Computed values

ordered Hg₀.₂Cd₀.₈S (I-4, tetragonal)
functional: PBEsol
direction-averaged hole mass mh (harmonic mean): 0.211 mₑ

Sr2SnGeO6 (C2/m)
functional: r2SCAN-L
remark: doubtful
direction-averaged hole mass mh (harmonic mean): 1.197 mₑ

Ba₂BiAsO₂Te₃ (Cm, monoclinic)
functional: r2SCAN
direction-averaged hole mass mh (harmonic mean): 0.319 mₑ

Pb5S2SeTe2 (I4mm), +0.8% biaxial strain in the (110) plane
functional: BLYP
direction-averaged hole mass mh (harmonic mean): 0.318 mₑ

TiSiO₄ (P2₁, monoclinic)
functional: PBEsol
remark: doubtful
direction-averaged hole mass mh (harmonic mean): 2.637 mₑ

La₃Y₂ScO₉ (P3m1, trigonal)
functional: BEEF-vdW
remark: doubtful
direction-averaged hole mass mh (harmonic mean): 5.995 mₑ

Li₈ZrSnO₈ (Amm2, orthorhombic)
functional: HSE06
remark: doubtful
direction-averaged hole mass mh (harmonic mean): 4.731 mₑ

Na₃Ba₃P₂Bi (P-62m, hexagonal), at 3 gigapascals
functional: r2SCAN
direction-averaged hole mass mh (harmonic mean): 0.371 mₑ

Ca₂AlNbO₆ (Fm-3m, cubic)
functional: PBEsol
remark: doubtful: two programs disagree under PBEsol
direction-averaged hole mass mh (harmonic mean): 1.124 mₑ

CaGaAsO (P63mc)
functional: r2SCAN
direction-averaged hole mass mh (harmonic mean): 0.235 mₑ

ZrPt₂Se₅Te (Cm, monoclinic)
functional: rev-vdW-DF2
remark: doubtful: the gap is so narrow that the bands may be inverted
direction-averaged hole mass mh (harmonic mean): 0.689 mₑ

C₂HCl₅ (Pnma, orthorhombic), at 1 gigapascals
functional: r2SCAN+D3(BJ)
direction-averaged hole mass mh (harmonic mean): 2.941 mₑ